DFT results

r2SCAN+rVV10 on rev-vdW-DF2 geometries gives an ordered monolayer of the aminosilane C10H12F5NSi (O-H* + R-SiMe2(NMe2) → O-SiMe2R* + HNMe2, R = pentafluorophenyl) on hydroxyl-covered (0001) plane of α-phase Al2O3 with 15.3 × 10¹⁴ bridging OH groups per cm² (areal density 2.04 nm⁻², 2-molecule supercell) (remark: this kind of calculation missed its lab check; such changes were mostly too negative) a change in work function on coating (the step in the vacuum level, with no band bending) of 1.00 eV.
rev-vdW-DF2 gives an ordered monolayer of the alcohol C18H38O (R-OH → RO* + H*, R = octadecyl, H* on a surface anion) on unmodified MgO (100) surface (areal density 3.79 nm⁻², 1-molecule supercell) (remark: this kind of calculation missed its lab check; such changes were mostly too negative; protons moved, so the layer isn't quite the equation's product) a change in work function on coating (the step in the vacuum level, with no band bending) of -0.48 eV.